Computed values

With HSE06, we obtain for the vacancy-F pair (V_O–F_O) in monoclinic zirconium oxide (charge 0, spin 1/2, on the O site with 4 Zr at a mean 2.21 Å and the O site with 3 Zr at a mean 2.09 Å, about C1 symmetry, nucleus: Zr with 6 O at 2.09 to 2.26 Å, 3.34 Å from the atom with the most spin) (remark: hardly checked against measurements for such a metal; much of the isotropic part may be the PAW potential's error; the isotropic part is numerically unsure by about 3 MHz; the orbital term is left out, and may be large; the isotropic part lacks core polarization) a ⁹¹Zr principal hyperfine coupling constant of smallest magnitude of 10.6 MHz, a ⁹¹Zr principal hyperfine coupling constant of intermediate magnitude of 26.5 MHz and a ⁹¹Zr principal hyperfine coupling constant of largest magnitude of 32.7 MHz.